{"formula": "hydrolytic cleavage of the titanium–oxygen bond of the TiO₂ model compound Ti(OH)₃-OTi(OH)₃ by H2O in an aqueous medium", "case": "no further explicit waters, etchant at 1 mol/L, hydrolysis", "xc": "r²SCAN-D4/SMD//B3LYP-D4", "remark": "this method missed its lab check; the change with temperature is unreliable; the metal has fewer neighbors than in many solids, so may react far more easily than its film; the metal may hold too few waters; ωB97M-V's barriers on metals are below measured ones; forms with a further bridge, which can be much lower, were left out", "log10 of the pseudo-first-order Eyring rate constant per bond in s⁻¹ at 80 °C in pure water": 5.7, "log10 of the pseudo-first-order Eyring rate constant per bond in s⁻¹ at 160 °C in pure water": 6.1}
{"formula": "isolated Ti adatom on Ta(110) under 1.5% biaxial compressive strain", "xc": "GGA-PBEsol", "remark": "the same calculation in r2SCAN+rVV10 missed its lab check on metal adatoms; functionals disagree on its spin", "adsorption energy relative to the free atom (negative = bound) [eV]": -5.348}
{"formula": "H interstitial in amorphous In-Hf-Zn-O (In:Hf:Zn = 3:1:2)", "case": "mean over O sites bonded to 2 In + 2 Hf", "xc": "r²SCAN", "remark": "a learned potential made the glass; not checked against measurements", "energy referenced to the average over O sites, charge +1 [eV]": 0.34}
{"formula": "NH2N adsorbed on Pt(111)", "xc": "rev-vdW-DF2", "shortest N-Pt distance (adsorbate N, surface Pt) [Å]": 2.02, "N–N bond distance in the adsorbate [Å]": 1.36, "N–H bond distance in the adsorbate [Å]": 1.02}
{"formula": "(1̄11) crystal plane of beta-phase ZrF₄, as a surface", "case": "ligand transfer F* + GaCl3 → Cl* + GaFCl2, which hands Cl to a top Zr atom (originally bonded to 6 F), 1.80 nm² cell", "xc": "transition-state theory on HSE06-D3(BJ)//r²SCAN+rVV10", "remark": "r2SCAN+rVV10 missed its lab check on barriers; a higher saddle may lie on the way; a lower path may exist; the barrier may be largely the molecule's release from another site; the products lie above the transition state", "log10 of the reaction rate per free site (s⁻¹) from the gas at 1 Torr and 250 °C": 3.0, "log10 of the reaction rate per free site (s⁻¹) from the gas at 1 Torr and 350 °C": 2.5, "log10 k (k in s⁻¹) at 150 °C, starting from the adsorbed state": 3.5, "log10 k (k in s⁻¹) at 250 °C, starting from the adsorbed state": 5.2, "log10 k (k in s⁻¹) at 350 °C, starting from the adsorbed state": 6.3}
{"formula": "gas-phase abstraction Ir(EtCp)(CO)2 + H → Ir(cyclo[C(CHCH3)CHCHCHCH])(CO)2 + H2", "xc": "PBE0-D3(BJ)//ωB97X-D3(BJ)", "remark": "the same calculation in ωB97M-V missed its lab check on activation energies", "enthalpy of the doublet transition state relative to the separated reactants at 298 K [kJ mol⁻¹]": 9.4}
{"formula": "amorphous In-Ga-Zn oxide (In:Ga:Zn = 4:1:1)", "case": "O atom (bonded to 2 In and 2 Zn; 2.94 Å from the defect) at an O vacancy (charge +2; the missing O was bonded to 3 In and 2 Zn; nearest metals In at 2.3 Å, Zn at 2.5 Å, In at 2.5 Å, Zn at 2.5 Å and In at 2.6 Å)", "xc": "LAK on r²SCAN geometries", "remark": "such values missed their lab check; a learned potential made the glass; includes a lasting rearrangement of the glass", "¹⁷O quadrupole coupling C_Q (eQV_zz/h) [MHz]": -1.41}
{"formula": "amorphous In-Ga oxide (In:Ga = 1:1)", "case": "O atom (neighbours Ga at 1.92 Å (which has 5 O), In at 2.11 Å (5 O), In at 2.23 Å (6 O), In at 2.40 Å (4 O); 2.73 Å from the defect) at an O vacancy (charge 0; the missing O was bonded to 2 In and 1 Ga; nearest metals Ga at 1.6 Å, In at 2.0 Å, In at 2.3 Å, In at 3.6 Å and In at 3.7 Å)", "xc": "HSE06 ΔSCF on r²SCAN geometries", "remark": "not checked against measurements; a learned potential made the glass", "O 1s chemical shift in binding energy, referenced to the average of all O sites in the defect-free film [eV]": 0.43}
{"formula": "wurtzite gallium(III) nitride", "case": "Fe_Ga–Ca_Ga center, charge +1, spin 5/2, about Cs symmetry, nucleus: Ca with 4 N at 2.20 to 2.31 Å, part of the defect, 3.2 Å from the atom with the most spin", "xc": "r²SCAN on HSE06 geometries", "remark": "the ground state is unsure; the isotropic part lacks core polarization", "⁴³Ca Fermi contact coupling [MHz]": -1.49, "anisotropic ⁴³Ca hyperfine constant b (A∥ = a + 2b) [MHz]": -1.09}
{"formula": "the reaction Al(CH3)3F* + MoF5* → Al(CH3)2F* + Mo(CH3)F5* on Mo(111)", "xc": "rev-vdW-DF2", "remark": "this method puts whole depositions too far uphill", "reaction energy for separately adsorbed reactants and products [eV]": -0.69}
{"formula": "single-layer MoS₂ with an amorphous HfO₂ overlayer", "case": "Mo atom (bonded to 5 S at 2.36 to 2.40 Å and 1 Cl at 2.81 Å; bonded to the added Cl; 3.0 Å into the monolayer MoS2 from the other interface) at Cl on S's site with added H (charge 0; spin moment 2 μB; 0.5 Å into the monolayer MoS2 from the interface) in a stack", "xc": "PBEsol ΔSCF on HSE06+D3(BJ) geometries", "remark": "atoms' shifts narrowly missed their lab check; one small model of the interface; the mean of any spin-split line", "Mo 3d core-level shift relative to the same atom in the defect-free structure [eV]": -0.68}
{"formula": "silicon carbide", "sg": "P6₃mc", "case": "recoil event initiated on the carbon sublattice, 4H polytype, on one of the polytype's inequivalent sites, bonded to 4 Si, 192-atom cell at 0 K, kicked along [0.01 0.04 -0.05 1], 69° from pointing at a bonded neighbour, on a line that passes 0.1 Å from the Si atom 3.1 Å ahead, one trajectory after a recoil of 67.5 eV", "xc": "r²SCAN molecular dynamics", "kinetic energy of the primary knock-on atom at 24.01 fs [eV]": 11.49, "kinetic energy of the primary knock-on atom at 35.81 fs [eV]": 5.82, "kinetic energy of the primary knock-on atom at 53.39 fs [eV]": 1.51, "kinetic energy of the primary knock-on atom at 80.73 fs [eV]": 0.83, "kinetic energy of the primary knock-on atom at 121 fs [eV]": 0.54, "kinetic energy of the primary knock-on atom at 181.81 fs [eV]": 0.63}
{"formula": "protolytic elimination of HCl from Al(OH)₂Cl + H₂O to form Al(OH)₃ in the gas phase", "xc": "ωB97M-V//ωB97X-D3(BJ)", "ΔHr(T = 298 K) [kJ mol⁻¹]": 20.2, "reaction free energy ΔG at 100 °C and 1 bar [kJ mol⁻¹]": 26.2, "reaction free energy ΔG at 200 °C and 1 bar [kJ mol⁻¹]": 27.6, "reaction free energy ΔG at 300 °C and 1 bar [kJ mol⁻¹]": 28.9, "reaction free energy ΔG at 400 °C and 1 bar [kJ mol⁻¹]": 30.1}
{"formula": "La(C₆H₅O₇)(OH)(H₂O)₅⁻ (aq)", "case": "square antiprismatic, singlet, ligand bound by 2 carboxyl O, protonated at alcohol O; ligand, in any protonation state: citrate", "xc": "B3LYP-D4/C-PCM with 12 explicit outer waters", "avg. d(La–O_carboxyl) [Å]": 2.548, "mean La–O(hydroxido) bond length [Å]": 2.537, "La–water bond distance (avg.) [Å]": 2.667, "number of hydrogen bonds accepted from the solute by outer-shell water molecules": 7, "no. of H-bonds accepted from outer H₂O": 10}
{"formula": "HfSi2", "sg": "Cmcm", "case": "free-standing 0.47 nm diameter [100] nanowire, 4 atoms per repeat, as HfSi3", "xc": "r²SCAN", "broken-bond fraction of the ideal bulk-truncated structure (bulk bonds ≤ 3.23 Å) [%]": 53, "proportion of under-coordinated atoms in the unrelaxed, as-cut geometry [%]": 100}
{"formula": "In-Zn-O in the amorphous phase (In:Zn at. ratio 1:2)", "case": "Zn atom (with a share of the trapped electrons; neighbours O at 1.97, 2.03 and 2.06 Å; nearest metal In at 2.64 Å; 1.96 Å from the defect) at an O vacancy with one H 4.2 Å away (charge -1; as H on metal; the missing O was bonded to 2 In and 2 Zn; the metals nearest to the vacant site are In at 1.6 Å, Zn at 2.0 Å, Zn at 2.5 Å, In at 3.1 Å and Zn at 3.3 Å)", "xc": "LAK ΔSCF on r²SCAN geometries", "remark": "not checked against measurements; a learned potential made the glass; it may ionize in a larger cell; metals trap two of the electrons, and in HSE06 such forms are almost never as stable as charge +1; without the cell's charged background, about 0.2 eV higher per unit of positive charge", "Zn 2p chemical shift in binding energy, referenced to the average of all Zn sites in the defect-free film [eV]": -0.07}